Calculated properties

When the reaction RhCp(CO)2* + H* → Rh(CO)2* + CpH* on Rh(211) is calculated with r2SCAN+rVV10//rev-vdW-DF2 (remark: this method puts whole depositions too far uphill; a bond is so stretched that an adsorbate may be little more than its pieces; the slab's lower magnetic state isn't used), the reaction energy for separately adsorbed reactants and products is 0.18 eV. When the reaction Al(N(CH3)3)* → Al* + N(CH3)3* on Al-terminated θ-CuAl2(001) is calculated with r2SCAN+rVV10//rev-vdW-DF2 (remark: this method puts whole depositions too far uphill), the reaction energy for separately adsorbed reactants and products is -0.17 eV.